Calculated properties

Crystal & Case & Functional & Remark & ΔEB(O 1s, initial state) with respect to the pristine-film O average [eV] & Change in the atom's initial-state O 1s binding energy on introducing the defect [eV] \\
\hline
amorphous InGaZnO4 & O atom (bonded to 2 In and 1 Ga; 3.17 Å from the defect) at interstitial H (charge -1; as a hydroxyl; nearest metals Ga at 2.5 Å, Ga at 2.5 Å, Zn at 2.6 Å, Zn at 3.0 Å and In at 3.3 Å) & r2SCAN meta-GGA & not checked against measurements; a learned potential made the glass; it may ionize in a larger cell; metals trap two of the electrons, and in HSE06 such forms are almost never as stable as charge +1; includes a lasting rearrangement of the glass; without the cell's charged background, about 0.2 eV higher per unit of positive charge; with the core hole its sign may differ & -0.15 & -0.09 \\